The (001) surface plane of Ag2RaSiSe4 (I222, No. 23) (4.2 Å thick film) was studied in PBEsol, where its electron affinity equals 3.31 eV.
Cu3Pt5 (P1, No. 1) was studied in mBEEF, where its density of states within about 0.4 eV of the Fermi level equals 0.840 states/eV per atom.
Within mBEEF, substitutional sulfur on the selenium site (site 1 of 3) in a sheet of W2Se3Te (S doping level: 8.33%) (remark: doubtful) is found to have an ionization potential of 5.43 eV.
MnNa2Br2Cl2 (Pmm2, No. 25) was studied in PBEsol, where its magnetic moment equals 0.71 μB/atom.